DFT results

crystal	symmetry	method	remark	formation energy referenced to the P-3m1 phases of Ba₅Ta₄O₁₅ and Ba₅Nb₄O₁₅ [meV/atom]
Ba5Ta2Nb2O15	P3m1	HSE	doubtful: it includes the strain energy of another functional's geometry	0.220